Calculated properties

With r2SCAN meta-GGA, we obtain for Sc4Pd5Pt (C2/m) a total DOS at the Fermi energy calculated with SOC of 0.52 per eV per atom.